First-principles data

Al1 As1 P1 Sc1 (#160), +0.5% biaxial strain in the (11-20) plane | DFT (r2SCAN) | lowest optical phonon frequency at Γ (imaginary shown as negative): 35.23 cm^-1 | mean clamped-ion dielectric constant: 8.127 | n_∞ (orientational average): 2.851
Ni3C (R-3c), +2% uniaxial strain along [11-20], other dimensions held | MACE-MPA-0 (machine-learned potential) | lowest optical phonon frequency at Γ (imaginary shown as negative): 114.5 cm^-1
Ge2 Rh2 Ti1 (#139), +3% biaxial strain in the (001) plane, other dimensions held | PET-OMat-S (machine-learned potential) | lowest optical phonon frequency at Γ (imaginary shown as negative): -41.12 cm^-1
Al4 As4 B1 Sb1 (#44) | DFT (r2SCAN) | lowest optical phonon frequency at Γ (imaginary shown as negative): 58.71 cm^-1 | κ_l,avg (300 K): 19.18 W m-1 K-1 | κ_l,avg (300 K, no isotope scattering): 19.30 W m-1 K-1